First-principles data

B2GP-PLYP-D3(BJ)//ωB97X-D3(BJ) predicts that the gas-phase dissociative ionization e⁻ + PFBr → PF + Br⁺ + 2 e⁻ (remark: not checked against measurements) has a thermochemical threshold energy at 0 K of 14.45 eV.
r2SCAN-D4//ωB97X-D3(BJ) predicts that the gas-phase dissociative electron attachment e⁻ + InO → In + O⁻ (remark: not checked against measurements) has a thermochemical threshold energy at 0 K of 1.99 eV.
B2GP-PLYP-D3(BJ)//ωB97X-D3(BJ) gives the gas-phase electron-impact dissociative ionization e + HfOF → HfF⁺ + O + 2e (remark: not checked against measurements) a thermochemical threshold energy at 0 K of 14.54 eV.
ωB97M-V//ωB97X-D3(BJ) predicts that gas-phase negative ion formation via e⁻ + SiFBr₂I → SiFBrI + Br⁻ (remark: not checked against measurements) has a thermochemical threshold energy at 0 K of 0.62 eV.
r2SCAN-D4//ωB97X-D3(BJ) predicts that the formation of the WOBr₃⁺/Br⁻ ion pair in electron collisions with free WOBr₄ molecules (remark: not checked against measurements) has a thermochemical threshold energy at 0 K of 6.60 eV.
B2GP-PLYP-D3(BJ)//ωB97X-D3(BJ) predicts that the gas-phase dissociative ionization e⁻ + Al(SiMe3)Cl → AlCl⁺ + SiMe3 + 2 e⁻ (remark: not checked against measurements) has a thermochemical threshold energy at 0 K of 10.23 eV.
ωB97M-V//ωB97X-D3(BJ) predicts that the gas-phase dissociative ionization e⁻ + Y(SiH3)Cl2 → Y(SiH3)Cl⁺ + Cl + 2 e⁻ (remark: not checked against measurements) has a thermochemical threshold energy at 0 K of 11.74 eV.
ωB97M-V//ωB97X-D3(BJ) gives the gas-phase dissociative ionization e⁻ + Ta(NtBu)(NEtMe)2 → Ta(NtBu)(NEtMe)⁺ (rearranged) + NEtMe + 2 e⁻ (remark: not checked against measurements) a thermochemical threshold energy at 0 K of 9.79 eV.
ωB97M-V//ωB97X-D3(BJ) predicts that the gas-phase ion-pair formation e⁻ + InCl2(NEt2) → InCl(NEt2)⁺ + Cl⁻ + e⁻ (remark: not checked against measurements) has a thermochemical threshold energy at 0 K of 7.04 eV.
CCSD(T)//ωB97X-D3(BJ) predicts that the NiCl(AsH₃)⁻/NiCl₂(AsH₃) DEA channel (gas phase, Cl atom loss with anion rearrangement) (remark: not checked against measurements) has a thermochemical threshold energy at 0 K of 1.38 eV.
r2SCAN-D4//ωB97X-D3(BJ) predicts that the gas-phase dissociative ionization e⁻ + AlCl2(NEtMe) → AlCl(NEtMe)⁺ (rearranged) + Cl + 2 e⁻ (remark: not checked against measurements) has a thermochemical threshold energy at 0 K of 11.66 eV.
ωB97M-V//ωB97X-D3(BJ) gives the gas-phase ion-pair formation e⁻ + Nb(OEt)5 → Nb(OEt)4⁺ + OEt⁻ + e⁻ (remark: not checked against measurements) a thermochemical threshold energy at 0 K of 7.06 eV.
PBE0-D3(BJ)//ωB97X-D3(BJ) gives the formation of the Fe(CO)₂⁺/Br⁻ ion pair in electron collisions with free FeBr(CO)₂ molecules (remark: not checked against measurements; a ground state's spin is unsure) a thermochemical threshold energy at 0 K of 6.84 eV.
r2SCAN-D4//ωB97X-D3(BJ) predicts that the gas-phase dissociative electron attachment e⁻ + ZrCl2(OiPr) → ZrCl2 + OiPr⁻ (remark: not checked against measurements) has a thermochemical threshold energy at 0 K of 3.52 eV.
PBE0-D3(BJ)//ωB97X-D3(BJ) gives the formation of the CHF₂⁺/Br⁻ ion pair in electron collisions with free CHF₂Br molecules (remark: not checked against measurements) a thermochemical threshold energy at 0 K of 8.43 eV.
CCSD(T)//ωB97X-D3(BJ) predicts that the gas-phase dissociative electron attachment e⁻ + SnMeF → SnMe⁻ + F (remark: not checked against measurements) has a thermochemical threshold energy at 0 K of 4.18 eV.
PBE0-D3(BJ)//ωB97X-D3(BJ) predicts that the gas-phase electron-impact dissociative ionization e + ClOF → ClO⁺ + F + 2e (remark: not checked against measurements) has a thermochemical threshold energy at 0 K of 12.30 eV.
r2SCAN-D4//ωB97X-D3(BJ) gives the gas-phase dissociative ionization e⁻ + MoOClI → MoClI⁺ + O + 2 e⁻ (remark: not checked against measurements) a thermochemical threshold energy at 0 K of 14.97 eV.
PBE0-D3(BJ)//ωB97X-D3(BJ) predicts that gas-phase negative ion formation via e⁻ + C₂H₃Cl → C₂H₃ + Cl⁻ (parent molecule: chloroethylene) (remark: not checked against measurements) has a thermochemical threshold energy at 0 K of 0.51 eV.
B2GP-PLYP-D3(BJ)//ωB97X-D3(BJ) gives the BiBr₂⁻ + Br dissociation channel of electron attachment to an isolated BiBr₃ molecule (remark: not checked against measurements) a thermochemical threshold energy at 0 K of 0.10 eV.
ωB97M-V//ωB97X-D3(BJ) gives the formation of the GaH(NH₂)⁺/H⁻ ion pair in electron collisions with free GaH₂(NH₂) molecules (remark: not checked against measurements) a thermochemical threshold energy at 0 K of 9.46 eV.
r2SCAN-D4//ωB97X-D3(BJ) predicts that the gas-phase dissociative electron attachment e⁻ + Mo(CO)3(CNMe) → Mo(CO)3⁻ + CNMe (CNMe: methyl isocyanide) (remark: not checked against measurements) has a thermochemical threshold energy at 0 K of 0.54 eV.
ωB97M-V//ωB97X-D3(BJ) predicts that the gas-phase dissociative electron attachment e⁻ + GaMe2(acac) → GaMe2 + acac⁻ (acac: acetylacetonato) (remark: not checked against measurements) has a thermochemical threshold energy at 0 K of 1.95 eV.
ωB97M-V//ωB97X-D3(BJ) predicts that the gas-phase dissociative ionization e⁻ + Ru(CO)3(PMe3) → Ru(CO)2(PMe3) + CO⁺ + 2 e⁻ (remark: not checked against measurements) has a thermochemical threshold energy at 0 K of 15.96 eV.
r2SCAN-D4//ωB97X-D3(BJ) predicts that the gas-phase dissociative electron attachment e⁻ + TiF4(PMe3) → TiF4⁻ + PMe3 (remark: not checked against measurements) has a thermochemical threshold energy at 0 K of -0.45 eV.
CCSD(T)//ωB97X-D3(BJ) predicts that the reaction Pd(OH)₂(g) + e⁻ → Pd(OH)(g) + OH⁺(g) + 2e⁻ (remark: not checked against measurements) has a thermochemical threshold energy at 0 K of 15.42 eV.
CCSD(T)//ωB97X-D3(BJ) gives the gas-phase DI process e⁻ + GeH(GeH₃) → 2e⁻ + GeH⁺ + GeH₃ (remark: not checked against measurements) a thermochemical threshold energy at 0 K of 10.10 eV.
ωB97M-V//ωB97X-D3(BJ) predicts that the gas-phase dissociative ionization e⁻ + GeCl3(acac) → GeCl2(acac) + Cl⁺ + 2 e⁻ (acac: acetylacetonato) (remark: not checked against measurements) has a thermochemical threshold energy at 0 K of 16.42 eV.
PBE0-D3(BJ)//ωB97X-D3(BJ) predicts that the gas-phase dissociative ionization e⁻ + Ir(acac)(C2H4) → Ir(acac) + C2H4⁺ + 2 e⁻ (acac: acetylacetonato) (remark: not checked against measurements) has a thermochemical threshold energy at 0 K of 12.80 eV.
PBE0-D3(BJ)//ωB97X-D3(BJ) predicts that the gas-phase dissociative ionization e⁻ + ZnMeBr → ZnMe⁺ + Br + 2 e⁻ (remark: not checked against measurements) has a thermochemical threshold energy at 0 K of 11.39 eV.
r2SCAN-D4//ωB97X-D3(BJ) gives the gas-phase DI process e⁻ + AsH(SiH₃) → 2e⁻ + AsH⁺ + SiH₃ (remark: not checked against measurements) a thermochemical threshold energy at 0 K of 12.32 eV.
PBE0-D3(BJ)//ωB97X-D3(BJ) gives the gas-phase dissociative ionization e⁻ + ZnCl(OH) → Zn(OH) + Cl⁺ + 2 e⁻ (remark: not checked against measurements) a thermochemical threshold energy at 0 K of 17.39 eV.